Computed values

- Rb3Au3Bi2 [R-3m]: r²SCAN density 7.60 g/cm³, energy above competing phases -35 meV/atom